brucite Mg(OH)2 (P-3m1) by HSE06 → enthalpy of formation -1.80 eV/atom [measured: formation enthalpy -924.7 kJ/mol (trigonal, 298 K)]
NaYTe₄O₁₀ (P4₂/nbc) by MS2 → enthalpy of formation -1.66 eV/atom
covellite CuS (P6₃/mmc) by BEEF-vdW, with its ensemble's spread → enthalpy of formation -0.20 eV/atom [measured: formation enthalpy -50.6 kJ/mol (covellite, 298 K)]
kesterite Cu2ZnGeS4 (I-4) by HSE06 → enthalpy of formation -0.59 eV/atom
hexagonal GaN by r2SCAN+D3 → enthalpy of formation -0.70 eV/atom [measured: formation enthalpy -37.7 kcal/mol, or -0.817 eV/atom (N2 equilibrium pressure)]
monoclinic WO₂ (P2₁/c) by r2SCAN → enthalpy of formation -2.10 eV/atom [measured: formation enthalpy -590.1 kJ/mol]
double perovskite Sr₂YTaO₆ by PBE → enthalpy of formation -3.18 eV/atom
MnBr₂ (P3̄m1) by r2SCAN+rVV10 → enthalpy of formation -1.22 eV/atom [measured: formation enthalpy -384.2 kJ/mol (298 K)]
AsI₃ (R3̄) by r2SCAN → enthalpy of formation -0.21 eV/atom [measured: formation enthalpy -58.2 kJ/mol, or -0.151 eV/atom (D0_5, trigonal, 298 K)]
B2 YAu (Pm-3m) by revPBE+D3 → enthalpy of formation -0.84 eV/atom
Cr₃C₂ (Pnma) by r2SCAN → enthalpy of formation 0.00 eV/atom [measured: formation enthalpy -87.8 kJ/mol (orthorhombic, 298 K)]
Cs2HgCl4 (Pnma) by BEEF-vdW → enthalpy of formation -1.57 eV/atom